We ran PBEsol on Sc4SnN2Se (P-6m2) and found that its resistivity ρ at 300 K is 21.3 micro-ohm cm.
When MoTaAlC (No. 187) is calculated with r2SCAN, the resistivity ρ at 300 K is 23.9 micro-ohm cm.
When SrGa2H2 (No. 164) is calculated with PBEsol (remark: doubtful), the resistivity ρ at 300 K is 31.8 micro-ohm cm.
When PtAl4Si (No. 166) is calculated with r2SCAN, the resistivity ρ at 300 K is 14.8 micro-ohm cm.
When WNb3C3 (R3m) is calculated with r2SCAN, the resistivity ρ at 300 K is 41.8 micro-ohm cm.
We ran PBEsol on Ti3SiN2 (P63/mmc) (on the lattice of Ti3GeN2) and found that its resistivity ρ at 300 K is 47.0 micro-ohm cm.
In the lab, Zr (P63/mmc) shows a resistivity of 42.9 μΩ cm (298 K). We ran PBEsol on omega-phase Zr and found that its resistivity ρ at 300 K is 39.5 micro-ohm cm.
We ran PBEsol on MoPdZn2 (No. 123) (lattice fixed to that of NbPdZn2) (remark: doubtful: it relaxed to a cell whose proportions differ from the given one's by over 8%) and found that its resistivity ρ at 300 K is 22.4 micro-ohm cm.
When Zr3HfN2 (No. 38) is calculated with PBEsol, the resistivity ρ at 300 K is 23.7 micro-ohm cm.
We ran PBEsol on BaLaCu2Ge2 (No. 164) and found that its resistivity ρ at 300 K is 41.2 micro-ohm cm.
We ran PBEsol on V5Mo3 (No. 25) and found that its resistivity ρ at 300 K is 11.7 micro-ohm cm.
When CdAg (Pm-3m) is measured, the resistivity is 6.6 μΩ cm (298 K). We ran r2SCAN on CdAg (No. 141) and found that its resistivity ρ at 300 K is 4.4 micro-ohm cm.
When Ba4Pt (No. 221) is calculated with r2SCAN, the resistivity ρ at 300 K is 33.3 micro-ohm cm.
We ran PBEsol on TiZrMoSi6 (P2) and found that its resistivity ρ at 300 K is 18.9 micro-ohm cm.
We ran r2SCAN on Zr3Mo (No. 65) (lattice fixed to that of Ta3Mo) and found that its resistivity ρ at 300 K is 38.3 micro-ohm cm.
When ZrAgGa (I4mm) is calculated with PBEsol, the resistivity ρ at 300 K is 15.6 micro-ohm cm.
When LuZnAl (No. 74) (lattice fixed to that of LaZnAl) is calculated with r2SCAN, the resistivity ρ at 300 K is 24.6 micro-ohm cm.
When YPt2Zn (No. 123) is calculated with PBEsol, the resistivity ρ at 300 K is 20.9 micro-ohm cm.
We ran r2SCAN on BaLiCu2 (R3m) and found that its resistivity ρ at 300 K is 64.7 micro-ohm cm.
When Zr4N2SbS (No. 187) is calculated with r2SCAN, the resistivity ρ at 300 K is 30.8 micro-ohm cm.
In the lab, NiSi2 (Fm-3m) shows a resistivity of 50 μΩ cm (approximate). We ran r2SCAN on fluorite-type NiSi2 and found that its resistivity ρ at 300 K is 11.5 micro-ohm cm.
We ran PBEsol on CaTi2Ga4 (I4/mmm) and found that its resistivity ρ at 300 K is 38.7 micro-ohm cm.
In the lab, TaB2 (P6/mmm) shows a resistivity of 37 μΩ cm (hexagonal). When AlB2-type TaB2 (No. 191) is calculated with r2SCAN (remark: doubtful: two programs disagree under PBEsol), the resistivity ρ at 300 K is 11.9 micro-ohm cm.
When Ta2NbRe (No. 225) is calculated with r2SCAN, the resistivity ρ at 300 K is 8.0 micro-ohm cm.
We ran r2SCAN on ZrAuCuSn (No. 47) and found that its resistivity ρ at 300 K is 28.2 micro-ohm cm.
Experimentally, TiB2 (P6/mmm) has a resistivity of 9 μΩ cm (C32 hexagonal). We ran r2SCAN on AlB2-type TiB2 and found that its resistivity ρ at 300 K is 6.8 micro-ohm cm.
We ran r2SCAN on Ta2Nb3CN4 (No. 156) (lattice fixed to that of Ta2W3CN4) and found that its resistivity ρ at 300 K is 20.2 micro-ohm cm.
We ran r2SCAN on SrMgCd2Zn2 (P-3m1) and found that its resistivity ρ at 300 K is 14.5 micro-ohm cm.
We ran PBEsol on Zr3NiAgCuAl3 (No. 174) (remark: doubtful) and found that its resistivity ρ at 300 K is 101.5 micro-ohm cm.
Experiment gives unstrained TiGe (Pnma) a resistivity of 152.2 μΩ cm (298 K). We ran r2SCAN on TiGe (No. 62) (lattice fixed to that of TiSi) (remark: doubtful) and found that its resistivity ρ at 300 K is 22.0 micro-ohm cm.
We ran PBEsol on ScPd2Ga2 (No. 164) and found that its resistivity ρ at 300 K is 13.9 micro-ohm cm.
We ran r2SCAN on C11b Zr2Pd and found that its resistivity ρ at 300 K is 20.1 micro-ohm cm.